Simulation summary

With LDA, we obtain for trigonal BIn5N6 [P31m] a calculated bandgap energy of 0.23 eV.
Calculations on hcp Co [P6_3/mmc] (-3% (0001) biaxial strain) with GGA-PBE yield an out-of-plane strain ε⊥ for the (0001) orientation of 1.807 %.
Calculations on trigonal CNZr2 [P-3m1] with PET-MAD-S 1.6 (machine-learned potential) yield an average volume per atom of 12.5 Å3/atom.
Calculations on cubic Ni2O4Si [Fd-3m] (+2.4% (111) biaxial strain) with GGA-PBEsol yield a calculated bandgap energy of 0.61 eV.
Calculations on orthorhombic Al3AsP2 [Imm2] with GGA-PBEsol (remark: doubtful) yield an electron band mass of 0.31 m0.
Calculations on GeSi2O6 [C2] (-1% biaxial strain in the (001) plane) with rigid-ion Morse (force field) yield an average volume per atom of 13.5 Å3/atom.
Calculations on HfTiGe2O8 [C222] with MACE-MPA-0 (machine-learned potential) yield an average volume per atom of 12.0 Å3/atom.
Calculations on orthorhombic Al2InN3 [Cmc2_1] (+0.75% strain applied along the [001] axis) with r²SCAN yield an energy relative to the unstrained structure of 0.500 meV/atom and a uniaxial stress (tension positive) of 1.921 GPa.